Simulation summary

orthorhombic Ba2PdSi3 (111) (Pmm2, orthorhombic), sites: 2
functional: RPA, on RPBE's structures
RPA adsorption energy of CO: -0.80 eV

tetragonal HfTiIr2Pt4 (101) (I4/mmm, tetragonal), sites: 2
functional: RPA, on RPBE's structures
RPA adsorption energy of CO: -1.90 eV

rhombohedral Ni2ZnGe3 (0001) (R-3m, rhombohedral), sites: 2
functional: RPA, on RPBE's structures
RPA adsorption energy of CO: -0.18 eV

α-ZnP2 (P43212), (001) surface, sites: 1
functional: the study of adsorption in the RPA (on RPBE's orbitals and r2SCAN's structures)
RPA adsorption energy of CO: -0.23 eV

orthorhombic Pt2GaGe (101) (Pmn2_1, orthorhombic), sites: 1
functional: RPA, on RPBE's structures
RPA adsorption energy of CO: -0.60 eV

rhombohedral Pt4Bi3Sb5 (10-11) (R3, rhombohedral), sites: 2
functional: RPA, on RPBE's structures
RPA adsorption energy of CO: -0.54 eV

monoclinic Zr2W2C3 (31-1) (C2/m, monoclinic), sites: 2
functional: RPA, on RPBE's structures
RPA adsorption energy of CO: -1.30 eV

tetragonal ScPt5Ga2 (001) (P4/mmm, tetragonal)
functional: RPA, on RPBE's structures
RPA adsorption energy of CO: -0.03 eV

orthorhombic Mg4NbRh4Al (010) (Cmmm, orthorhombic), sites: 2
functional: RPA, on RPBE's structures
RPA adsorption energy of CO: -0.30 eV

monoclinic RuIrTe4 (010) (P2_1/c, monoclinic), sites: 2
functional: RPA, on RPBE's structures
RPA adsorption energy of CO: -1.73 eV

LiIr2Sn2Ge2 (R-3m), (0001) surface, sites: 2
functional: RPA, on RPBE's structures
RPA adsorption energy of CO: -0.51 eV

tetragonal Nb3Ir5 (101) (I4/mmm, tetragonal), sites: 2
functional: RPA, on RPBE's structures
RPA adsorption energy of CO: -1.72 eV

trigonal MgIr2Sn2 (11-20) (P-3m1, trigonal), sites: 2
functional: RPA, on RPBE's structures
RPA adsorption energy of CO: -1.56 eV

Li2CuAlP2 (P-4m2), (112) surface, sites: 1
functional: RPA, on RPBE's structures
RPA adsorption energy of CO: -0.33 eV

tetragonal TiTaAl2 (100) (P4/mmm, tetragonal), sites: 2
functional: RPA, on RPBE's structures
RPA adsorption energy of CO: -1.55 eV

monoclinic Ti2Ir2PtZn (310) (C2/m, monoclinic), sites: 2
functional: RPA, on RPBE's structures
RPA adsorption energy of CO: -1.49 eV

monoclinic ScZr5N6 (111) (C2/m, monoclinic)
functional: RPA, on RPBE's structures
RPA adsorption energy of CO: -1.68 eV

cubic LiPdAl2 (110) (Fm-3m, cubic), sites: 2
functional: RPA, on RPBE's structures
RPA adsorption energy of CO: -0.23 eV

orthorhombic TiRh3Al2 (001) (Cmme, orthorhombic), sites: 2
functional: RPA, on RPBE's structures
RPA adsorption energy of CO: -0.92 eV